DFT results

[hybrid DFT (HSE06)] InPd7 [I4/mmm]: V/N = 15 Å3/atom
[hybrid DFT (HSE06)] AlBa3O [Pm-3m], on the lattice of Ba3InO: mean density of states in a window of roughly ±0.2 eV centred on E_F = 0.829 states/eV per atom
[MACE-MPA-0 (machine-learned potential)] S4VW [Amm2] (remark: doubtful: it includes the strain energy of another functional's geometry): ΔE_f = -0.8 eV per atom
[DFT (r2SCAN)] Au [R-3m]: mean density of states in a window of roughly ±0.2 eV centred on E_F = 0.278 states/eV per atom, mean Fermi speed = 13.67 10⁵ m/s, intraband plasma frequency ω_p (isotropic average) = 8.995 eV, in-plane Drude plasma frequency = 9.059 eV, ħω_p,c = 8.865 eV, orientation-averaged ρλ product = 8.564 10⁻¹⁶ Ω m² [observed: Au (Fm-3m): plasma energy = 9 eV (Drude, interband term separate), plasma energy = 9 eV (approximate, Drude plasma energy); Au (phase not stated): plasma energy = 9.03 eV (Drude parameter)]
[HISS] O5SrWZn [C2/c]: elastic Debye temperature θ_D = 364.5 K
[r2SCAN+SOC] Ge3Ta2 [I4/mmm]: mean density of states in a window of roughly ±0.2 eV centred on E_F = 0.350 states/eV per atom
[r2SCAN+D3(BJ)] paraguanajuatite (Bi2Se3), -1.5% uniaxial strain along [0001]: lattice constant a = 4.154 Å, cell length c = 28.83 Å, mass density = 7.570 g/cm3, avg. NN distance r_NN = 2.895 Å, shortest Bi–neighbor distance in the first coordination shell = 2.851 Å, d_max from Bi to its first coordination shell = 3.072 Å [observed: unstrained Bi2Se3 (R-3m): a = 4.14, c = 28.59 Å, density = 7500 kg/m³]
[hybrid DFT (HSE06)] Ag2SSiSrTe3 [Cm], on the lattice of BaAg2SiSTe3: avg. NN distance r_NN = 2.519 Å, average nearest-neighbor distance at the 7-coordinate Sr site = 3.533 Å